Crystal  Symmetry  Theory  Remark  Enthalpy of mixing ΔH_mix from the Pmn21 end members Cu2ZnSiS4 and Ag2ZnSiS4 [meV atom⁻¹]
triclinic CuAg3Zn2Si2S8  #1  HSE12s  doubtful: it includes the strain energy of another functional's geometry  8.583
Cu3AgZn2Si2S8  P1  HSE06  -  8.539